| Compound | Symmetry | Case | Theory | Remark | Result |
|---|---|---|---|---|---|
| 3C-SiC | F-43m | interstitial H, charge +1, no free-carrier scattering, 1e20 defects/cm³ | r2SCAN + T-matrix and Boltzmann transport | this method missed its lab check on dopants that give free carriers; the defect's scattering is probably a little low; rough, as an atom is too loosely held to be harmonic; its structure depends on the supercell's size | κ_L (300 K, massless defect, IFC perturbation only) 202 W/m·K |
| electron-attachment-induced OH loss from gas-phase B2(OH)4 giving HOBB(OH)2⁻ | - | parent molecule: tetrahydroxydiboron | PBE0-D3(BJ)//ωB97X-D3(BJ) | not checked against measurements; a ground state's spin is unsure | 0 K thermochemical limit for the reaction 6.14 eV |
| gas-phase dissociation MeOH → OCH3 + H | - | parent molecule: methanol | PBE0-D3(BJ)//ωB97X-D3(BJ) | not checked against measurements | bond cleavage energy at 0 K 4.19 eV |
| orthorhombic Ni2Si | Pnma, #62 | C trapped at a vacancy of Si, C coordinated by 6 Ni, vacancy formation energy included, C from CH4 releasing H2, removed Si referenced to elemental Si | RPBE on rescaled r2SCAN geometries | not checked against measurements | E_sol (no ZPE) 4.77 eV; solution energy including r2SCAN zero-point energy 4.20 eV |
| vitreous Al2SiO5 | - | reaction Si-O + H2O → Si-OH + H-O of one molecule with one Si-O bond, for cleavage of an individual 1.57 Å Si–O bond chosen for a low-lying transition state, target Si bearing 4 O, departing O shared by 1 Si and 1 Al, bridging angle 147° | r2SCAN+rVV10 | barely checked against measurements; a learned potential made the glass; other bonds change too; probably about 0.2 eV too low, to judge by coupled cluster on molecules; the search is unsure in glasses with a metal; the attacked bond doesn't fully break | E(TS) − E(free molecule) − E(empty glass) -0.37 eV |
| gaseous Ru(MeCp)(dmpd) | - | name: (2,4-dimethylpentadienyl)(methylcyclopentadienyl)ruthenium | ωB97X-D3(BJ) | - | Hirshfeld charge on Ru 0.34 e; Hirshfeld charge on the MeCp ligand -0.10 e; Hirshfeld charge on the 2,4-dimethylpentadienyl ligand -0.23 e |
| O at the (21-31) twin boundary in hcp Ru | - | one solute atom per 0.93 nm² | RPBE | the same calculation in r2SCAN missed its lab check | segregation energy at the most stable site, relative to an interstitial site in bulk Ru (negative = favorable segregation) -1.95 eV |
| bulk fcc Ni | - | stress-free | r2SCAN+rVV10 | not checked against measurements | lattice constant a 3.469 Å |
| InGaZnO4 (amorphous, quench rate = 270 K/ps) | - | In atom (bonded to 6 O; 3.68 Å from the defect) at an O vacancy holding one H (charge -1; as H on metal; the missing O was bonded to 1 In, 1 Ga and 2 Zn; nearest metals Zn at 1.7 Å, Zn at 1.8 Å, Ga at 1.8 Å, In at 2.6 Å and Zn at 3.3 Å) | r2SCAN | not checked against measurements; a learned potential made the glass; it may ionize in a larger cell; metals trap two of the electrons, and in HSE06 such forms are almost never as stable as charge +1; without the cell's charged background, about 0.2 eV higher per unit of positive charge; with the core hole its sign may differ | In 1s binding energy shift in the initial-state approximation, relative to the In mean in the pristine film 0.06 eV; initial-state contribution to the In 1s binding energy shift, referenced to the same atom with no defect present 0.20 eV |
| the reaction SiIN(CH3)2* → SiN(CH3)2* + I* on Si-terminated TaSi2(10-12) | - | - | optB88-vdW//rev-vdW-DF2 | the same calculation in rev-vdW-DF2 missed its lab check | activation barrier relative to the adsorbed reactant 0.50 eV |
| the gas-phase reaction Ti(nBu)Cl3 → TiHCl3 + C4H8 | - | C4H8: 1-butene | CCSD(T)//PBE0-D3(BJ) | not checked against measurements; the saddle lies below the separated products | ΔH‡_298K for a single step 124.5 kJ/mol |
| α-quartz SiO2(0001) with a geminal silanol density of 9.7 nm⁻² | - | N atom (in C12H31N4W; bonded to 2 C and W) of reacted W(NtBu)2(NMe2)2 (turned into C12H31N4W (with H from the slab, on O)), surface coverage 0.70 nm⁻² | HSE06 ΔSCF on r2SCAN+rVV10 geometries | its lab check passed, but had no case like this; other products may be lower | BE(N 1s) relative to E_vac of the surface prior to adsorption (single-line experimental calibration) 402.96 eV |
| amorphous 2:1:1 indium-gallium-zinc oxide | - | Zn atom (bonded to 4 O; 3.96 Å from the defect) at interstitial H (charge +1; as a hydroxyl; nearest metals In at 2.6 Å, Ga at 2.6 Å, In at 2.6 Å, Ga at 2.6 Å and In at 2.9 Å) | r2SCAN | such values missed their lab check; a learned potential made the glass; includes a lasting rearrangement of the glass | zinc-67 quadrupolar coupling C_Q 28.7 MHz; asymmetry parameter η of the electric field gradient tensor 0.81 |
| amorphous Al2O3 with 7.2 OH per nm² | - | MoCl5 adsorbed on a full inhibitor layer of bis(dimethylamino)dimethylsilane (bound by SiMe2(NMe2)2 + H* → SiC4H12N* + C2H7N; 1.8 per nm²), less one molecule per cell,, 1.11 nm² cell | optB88-vdW//r2SCAN+rVV10 | not checked against measurements; one patch of a glass that a learned potential made; the slab has a lower form | E_ads of the molecule (negative = bound) -1.74 eV |
| the reaction CH2CH* → CH2C* + H* on Mo(110) | - | - | rev-vdW-DF2 | this method missed its lab check | activation barrier relative to the adsorbed reactant 0.69 eV |
| surface reaction CH3CCHCCH2_ads → CH3CCHCCH_ads + H_ads on IrAl(110), Al/Ir termination | - | - | harmonic transition-state theory on r2SCAN+rVV10//rev-vdW-DF2 | the same calculation in rev-vdW-DF2 missed its lab check on barriers | log10 k_fwd (s⁻¹) at 200 °C 9.0; log10 k_fwd (s⁻¹) at 300 °C 9.6; log10 k_fwd (s⁻¹) at 400 °C 10.1; log10 k_b (s⁻¹ per site, unit coverages) at 300 °C 3.0 |
| hydroxylated (-111) surface of monoclinic HfO2 with 2.3 terminal OH/nm² and 2.3 bridging OH/nm² | - | band of the Mo-C stretch of C bonded to Mo and O (one mode per cell) at the reacting site after the step Mo(CO)6 → Mo(CO)5* + CO, cell covering 1.3 square nanometres | rev-vdW-DF2 | the product may have lower forms | mean bond length ⟨r⟩ of the stretching bonds 1.978 Å |
| amorphous-phase Ga2O3 | - | O atom (bonded to 3 Ga; 3.13 Å from the defect) at an O vacancy (charge 0; the missing O was bonded to 4 Ga; nearest metals Ga at 1.5 Å, Ga at 1.8 Å, Ga at 2.3 Å, Ga at 2.3 Å and Ga at 3.4 Å) | r2SCAN | such values missed their lab check; a learned potential made the glass | C_Q (e²qQ/h) of ¹⁷O 4.88 MHz; asymmetry parameter η of the electric field gradient tensor 0.07 |
| TaC | Fm-3m | randomly placed C vacancies, 5.8 per 100 lattice sites, or 12% of the C sites | r2SCAN on PBEsol geometries | - | approx. Ta share of PDOS(E_F) 87 %; approx. C share of PDOS(E_F) 13 % |
| gas-phase reaction Fe(CO)4(SMe2) → Fe(CO)3(SMe2) + CO | - | - | r2SCAN-D4//PBE0-D3(BJ) | this method missed its lab check; a ground state's spin is unsure | bond dissociation enthalpy at 298 K 167.6 kJ/mol |
| clean (0001) face of β-Si3N4 | - | reaction HfCl3* → HfCl2* + Cl* (further dissociation; following HfCl4 → HfCl3* + Cl*; the grafted Hf is bonded to three N of the surface), cell cross-section 1.50 nm² parallel to the surface | r2SCAN+rVV10 | - | ZPE contribution to the activation energy -0.01 eV; ΔZPE of reaction 0.00 eV |
| SiHI2_ads → SiHI_ads + I_ads on silicon-terminated tetragonal MoSi2(112) | - | - | r2SCAN+rVV10//rev-vdW-DF2 | the same calculation in rev-vdW-DF2 missed its lab check | activation barrier relative to the adsorbed reactant 0.09 eV |
| isolated slab with 4 metal-atom layers built from bulk P21/c Hf0.5Zr0.5O2 in the (001) orientation | - | Hf planes alternating with Zr planes, no capping or adsorbates | r2SCAN+rVV10 | not checked against measurements | surface stress f_xx (x along the 5.11 Å cell edge, tensile > 0) 2.86 N/m; surface stress f_⊥ (perpendicular to the 5.11 Å cell edge, positive for tension) 4.16 N/m; absolute value of the shear surface stress τ_xy with x parallel to the 5.11 Å lattice vector 5.53 N/m |
| SiO2 on Si3N4 | - | N atom (bonded to 3 Si at 1.67 to 1.84 Å; 1.8 Å from the defect's centre; 1.8 Å into the amorphous Si3N4 from the interface) at a Si dangling bond (backed by two N and one O) (charge 0; spin moment 1 μB; 0.7 Å into the amorphous Si3N4 from the interface) in a stack | PBEsol ΔSCF on HSE06 geometries | atoms' shifts narrowly missed their lab check; one small model of the interface | N 1s initial-state shift with respect to the average binding energy in the interior of the amorphous Si3N4 without the defect 0.10 eV; ΔBE(N 1s), final-state component, w.r.t. avg. BE inside defect-free a-Si3N4 0.03 eV |
| ionization of [Al(HO2)(H2O)5]²⁺ in water to H⁺ and the conjugate base [Al(HO2)(OH)(H2O)4]⁺ | - | ligand, in any protonation state: peroxide | ωB97M-V/SMD//B3LYP-D4 with no outer waters and a literature proton hydration energy | this method missed its lab check; the method's mean absolute error on like measurements is 4.1 log units | dissociation constant (pKa, 25 °C) -0.8; standard Gibbs free energy of reaction at 25 °C -4.6 kJ/mol |
| the gas-phase reaction Nb(OEt)5 + HF → NbF(OEt)4 + EtOH | - | - | CCSD(T)//PBE0-D3(BJ) | not checked against measurements | enthalpy change of the reaction at 298 K -33.0 kJ/mol |
| H-covered Si(001)-2×1, strained by −3.0% in its plane | - | reaction Ge2H6(g) + H* → GeH3* + GeH4(g) (exchange with a surface group; the two bonds swap partners) at a surface Si atom, 2.22 nm² cell | transition-state theory on rev-vdW-DF2//r2SCAN+rVV10 | not checked against measurements; a lower path may exist | base-10 logarithm of the per-site rate (s⁻¹, per free site) of barrier crossing from the gas at 1 Torr and 400 °C -14.8; base-10 logarithm of the per-site rate (s⁻¹, per free site) of barrier crossing from the gas at 1 Torr and 600 °C -10.7; base-10 logarithm of the per-site rate (s⁻¹, per free site) of barrier crossing from the gas at 1 Torr and 800 °C -8.0; base-10 logarithm of the per-site rate (s⁻¹, per free site) of barrier crossing from the gas at 1 Torr and 1000 °C -6.2; log₁₀ of the first-order rate constant for reaction from the adsorbed state, in s⁻¹, at 400 °C -5.6; log₁₀ of the first-order rate constant for reaction from the adsorbed state, in s⁻¹, at 600 °C -1.2 |
| reaction Al(CH3CH(CH3)O)(C2H5)* → Al(CH3CH(CH3)O)* + C2H5* on Al-terminated γ-TiAl(110) | - | - | harmonic transition-state theory on RPBE//rev-vdW-DF2 | - | log10 k_fwd (s⁻¹) at 200 °C 5.7; log10 k_fwd (s⁻¹) at 300 °C 7.0; log10 k_fwd (s⁻¹) at 400 °C 7.9; log10 k_b (s⁻¹ per site, unit coverages) at 300 °C 10.8 |
| an O vacancy near the interface of amorphous Al2O3 on β-Ga2O3(-201) | - | 1.1 Å into the amorphous Al2O3 from interface 1 | HSE06 | one site in one model; a metastable level; this method missed its lab check | ε(+1/0) above the β-Ga2O3 valence band maximum 3.32 eV |
| SiFN(CH3)2 on Si-terminated MnP-type RhSi(011), axes b < a < c | - | - | optB88-vdW//rev-vdW-DF2 | the same calculation in rev-vdW-DF2 missed its lab check | E_form relative to CH4, NH3, SiH4, HF and H2 gases -1.74 eV |
| amorphous TiO2 with 4.1 OH/nm² | - | full inhibitor layer of pyridine (bound by pyridine + H* → C5H6N*), supercell area 1.46 nm², surface density 1.4 molecules per nm² | HSE06-D3(BJ)//r2SCAN+rVV10 | r2SCAN+rVV10 missed its lab check on layers' densities and losses; one more molecule would fit; one patch of a glass that a learned potential made | mean reaction energy per molecule -1.37 eV; reaction energy of putting back the most weakly held molecule -1.12 eV |
| zinc blende GeSi | - | vacancy–Sb defect pair (VGe–SbSi), ordered alloy, total magnetic moment 1 μB for q = 0 and 0 μB for q = -1 | HSE06 | the same atoms are lower as another defect; may be a broken-symmetry spin state; it has rearranged away from the named sites; a lower electronic state was found; such values missed their lab check | E(q = 0, R_eq of q = -1) − E(q = 0, R_eq of q = 0) 0.38 eV; E(q = -1, R_eq of q = 0) − E(q = -1, R_eq of q = -1) 0.12 eV |